Calculated properties

Task: estimate the r2SCAN on PBEsol geometries result for randomly distributed C_Si substitutional defects in Si2W (I4/mmm) (5.8 per 100 lattice sites, or 9% of the Si sites) (remark: many defects may have changed form on relaxing; some light atoms bonded to each other).
Answer: density of states at the Fermi level 0.15 states/(eV atom)

Task: estimate the RPBE on rescaled r2SCAN geometries result for an isolated [0001] wire in vacuum, 1.06 nm in diameter, of CW (P-6m2) (24 atoms per repeat, as W12C12) (remark: functionals differ widely on its moments).
Answer: density of states at the Fermi level 0.642 states/(eV atom)

Task: estimate the PBEsol + non-self-consistent spin-orbit coupling on rescaled r2SCAN geometries result for a free-standing 1.15 nm diameter [100] nanowire of RhSi (P213) (38 atoms per repeat, as Rh19Si19).
Answer: density of states at the Fermi level 0.454 states/(eV atom)

Q: What does GGA-PBEsol give for random vacancies on the Ta sublattice of NTa (P-6m2) (2.9 per 100 lattice sites, or 6% of the Ta sites)?
A: The density of states at the Fermi level is 0.17 states/(eV atom).

Q: What does PBEsol on rescaled r2SCAN geometries give for an isolated [010] wire in vacuum, 1.28 nm in diameter, of NiSi (Pnma) (36 atoms per repeat, as Ni18Si18)?
A: The density of states at the Fermi level is 0.448 states/(eV atom).

Task: estimate the PBEsol on rescaled r2SCAN geometries result for an unsupported 0.71-nm-thick nanosheet with (100) faces, made of CoSi2 (Fm-3m) (5 atomic layers, both faces Si-terminated, with 7.1 H atoms/nm² adsorbed in an ordered layer on the top face).
Answer: density of states at the Fermi level (per atom of the conductor) 0.321 states/(eV atom)

Q: What does GGA-PBEsol give for an unsupported 0.71-nm-thick nanosheet with (100) faces, made of AlCo (Pm-3m) (5 atomic layers, both faces Al-terminated)?
A: The density of states at the Fermi level is 0.564 states/(eV atom).

Task: estimate the r2SCAN meta-GGA result for an isolated [111] wire in vacuum, 0.57 nm in diameter, of Ir (Fm-3m) (12 atoms per repeat) (remark: magnetic here, unlike the bulk, perhaps spuriously; functionals differ widely on its moments).
Answer: density of states at the Fermi level 0.950 states/(eV atom)

Q: What does PBEsol on rescaled r2SCAN geometries give for an isolated [100] wire in vacuum, 1.52 nm in diameter, of Ta (Im-3m) (33 atoms per repeat) (remark: a slightly lower magnetic state may exist)?
A: The density of states at the Fermi level is 1.20 states/(eV atom).

Q: What does RPBE on rescaled r2SCAN geometries give for an unsupported 1.89-nm-thick nanosheet with (111) faces, made of Al3Sc (Pm-3m) (8 atomic layers, with 3.5 N atoms/nm² adsorbed in an ordered layer on the top face)?
A: The density of states at the Fermi level (per atom of the conductor) is 0.345 states/(eV atom).

Task: estimate the GGA-PBEsol result for antisite disorder in AuAl (P21/m) (long-range order parameter 0.76, where 1 is ordered and 0 random) (remark: the perfect host distorts too; a cell changed shape, which a film might not allow).
Answer: density of states at the Fermi level 0.24 states/(eV atom) and energy above the perfect crystal 0.087 eV/atom

Task: estimate the GGA-PBEsol result for random vacancies on the Al sublattice of Al3Ni2 (P-3m1) (6.0 per 100 lattice sites, or 10% of the Al sites).
Answer: density of states at the Fermi level 0.37 states/(eV atom)

Q: What does r2SCAN on PBEsol geometries give for site-exchange disorder in Ni2Si (Pnma) (long-range order parameter 0.51, where 1 is ordered and 0 random) (remark: the lattice partly rebuilt itself on relaxing; a cell changed shape, which a film might not allow)?
A: The density of states at the Fermi level is 0.57 states/(eV atom) and the energy above the perfect crystal is 0.214 eV/atom.

Q: What does LDA on PBEsol geometries give for random vacancies on the Ca sublattice of Al4Ca (I4/mmm) (6.0 per 100 lattice sites, or 30% of the Ca sites) (remark: a cell changed shape, which a film might not allow)?
A: The density of states at the Fermi level is 0.30 states/(eV atom).

Task: estimate the GGA-PBEsol result for randomly placed Si atoms on Hf sites in HfN (Fm-3m) (2.9 per 100 lattice sites, or 6% of the Hf sites).
Answer: density of states at the Fermi level 0.29 states/(eV atom)

Q: What does r2SCAN meta-GGA give for an unsupported 1.13-nm-thick nanosheet with (110) faces, made of Al2Cu (I4/mcm) (11 atomic layers, both faces Al-terminated and cut 0.77 Å above the next Cu layer)?
A: The density of states at the Fermi level is 0.332 states/(eV atom).

Q: What does PBEsol on rescaled r2SCAN geometries give for an unsupported 1.07-nm-thick nanosheet with (0001) faces, made of Ru (P63/mmc) (5 atomic layers, with 7.9 F atoms/nm² adsorbed in an ordered layer on the top face)?
A: The density of states at the Fermi level (per atom of the conductor) is 1.03 states/(eV atom).

Task: estimate the LDA on PBEsol geometries result for O atoms randomly occupying interstitial sites in Pd2Si (P-62m) (5.8 per 100 lattice sites) (remark: many defects may have changed form on relaxing; a cell changed shape, which a film might not allow).
Answer: density of states at the Fermi level 0.27 states/(eV atom)

Q: What does PBEsol + non-self-consistent spin-orbit coupling on rescaled r2SCAN geometries give for a free-standing 0.47 nm diameter [100] nanowire of Au (Fm-3m) (4 atoms per repeat)?
A: The density of states at the Fermi level is 0.752 states/(eV atom).

Q: What does LDA on PBEsol geometries give for randomly distributed O_N substitutional defects in NZr (Fm-3m) (5.8 per 100 lattice sites, or 12% of the N sites)?
A: The density of states at the Fermi level is 0.31 states/(eV atom).

Q: What does PBEsol on rescaled r2SCAN geometries give for a free-standing 0.75 nm thick (110) film of TiN (Fm-3m) (5 atomic layers)?
A: The density of states at the Fermi level is 0.483 states/(eV atom).

Q: What does r2SCAN on PBEsol geometries give for randomly distributed Co_Si substitutional defects in CoSi (P213) (6.2 per 100 lattice sites, or 12% of the Si sites, begun with parallel moments) (remark: this functional tends to overestimate metals' moments)?
A: The density of states at the Fermi level is 0.44 states/(eV atom).

Q: What does r2SCAN meta-GGA give for a free-standing 1.37 nm thick (111) film of Mo (Im-3m) (15 atomic layers)?
A: The density of states at the Fermi level is 0.731 states/(eV atom).

Q: What does r2SCAN on PBEsol geometries give for amorphous Ir35Si65 (melt-quenched) (remark: a learned potential made the glass)?
A: The density of states at the Fermi level is 0.23 states/(eV atom).

Task: estimate the LDA on PBEsol geometries result for randomly placed Mo atoms on Al sites in RuAl (Pm-3m) (11.8 per 100 lattice sites, or 24% of the Al sites).
Answer: density of states at the Fermi level 0.39 states/(eV atom)

Task: estimate the LDA on PBEsol geometries result for amorphous Ta60Si15N25 (melt-quenched) (remark: a learned potential made the glass).
Answer: density of states at the Fermi level 0.46 states/(eV atom)

Q: What does RPBE on rescaled r2SCAN geometries give for an isolated [110] wire in vacuum, 0.96 nm in diameter, of Rh (Fm-3m) (14 atoms per repeat) (remark: functionals differ widely on its moments)?
A: The density of states at the Fermi level is 1.95 states/(eV atom).

Q: What does RPBE on rescaled r2SCAN geometries give for an unsupported 0.75-nm-thick nanosheet with (111) faces, made of AlMo3 (Pm-3n) (11 atomic layers, both faces Al-terminated)?
A: The density of states at the Fermi level is 0.826 states/(eV atom).

Q: What does r2SCAN on PBEsol geometries give for amorphous NiSi2 (a-NiSi2) (melt-quenched) (remark: a learned potential made the glass)?
A: The density of states at the Fermi level is 0.31 states/(eV atom) and the energy above the Fm-3m crystal is 0.273 eV/atom.

Q: What does PBEsol + non-self-consistent spin-orbit coupling on rescaled r2SCAN geometries give for an unsupported 2.97-nm-thick nanosheet with (111) faces, made of Nb (Im-3m) (31 atomic layers) (remark: a slightly lower magnetic state may exist)?
A: The density of states at the Fermi level is 1.37 states/(eV atom).

Task: estimate the r2SCAN on PBEsol geometries result for B atoms randomly occupying interstitial sites in Al (Fm-3m) (5.8 per 100 lattice sites).
Answer: density of states at the Fermi level 0.37 states/(eV atom)

Task: estimate the LDA on PBEsol geometries result for random vacancies on the Si sublattice of HfSi (Pnma) (6.2 per 100 lattice sites, or 12% of the Si sites).
Answer: density of states at the Fermi level 0.53 states/(eV atom)